Calculated properties

PBEsol gives the (10-10) facet of At3CsK2 [P-3m1, #164] (4.5 Å thick film) an electron affinity of 2.4 eV.
vdW-DF3-opt1 gives a film with its surfaces parallel to the (11-20) planes of In4NP3 (thickness ≈ 10 Å) an electron affinity of 4.8 eV.
HISS predicts that N replacing O (NO) in a sheet of H2O6P2Zr (on 1 of 18 sublattice sites) (remark: doubtful) has an electron affinity of 3.8 eV.
r²SCAN gives the (110) surface of NaCaCoH6 [F-43m] (9.8 Å film) an electron affinity of 2.7 eV.